r2SCAN+rVV10 run on Pm-3m LaSn3(110) deposited on F-43m InP(110) (remark: this method failed a lab check: work of separation) finished: W_sep = 1.06 J/m²
r2SCAN+rVV10 run on Pnma TiB(001) deposited on P3121 Te(10-10) (remark: this method failed a lab check: work of separation) finished: W_sep = 2.38 J/m²
r2SCAN+rVV10 run on Pnma Sb2S3(100) on Fd-3m Ge(110) finished: W_sep = 0.79 J/m², shortest interatomic distance across the interface = 2.27 Å, interfacial dipole shift = -0.33 eV
r2SCAN+rVV10 with HSE06 band edges run on ZrC(100)/monolayer GaSe (remark: this method failed a lab check: a barrier's change between two contacts, against spectra) finished: n-type SBH = 0.49 eV, p-type SBH = 2.498 eV
r2SCAN+rVV10 run on C2/m Al2O3(100) on monolayer WSe2 (remark: an idealized interface; this method failed its lab check) finished: ion-clamped inverse interfacial capacitance Ci⁻¹ = 8.9 m²/F, excess equivalent oxide thickness Δteq at fixed ionic positions = 3.1 Å
r2SCAN+rVV10 run on PbWO4(101)–CuPd(110) interface finished: interfacial separation = 2.13 Å
r2SCAN with HSE06 band edges run on C49-TiSi2–O-terminated diamond(110) interface (remark: this method failed its lab check) finished: n-type SBH = 3.80 eV, p-type SBH = 1.50 eV
r2SCAN run on Ni on amorphous HfSiO4 (remark: a learned potential made the glass; this method failed a lab check: effective work function on HfO₂) finished: effective gate work function φm,eff = 4.459 eV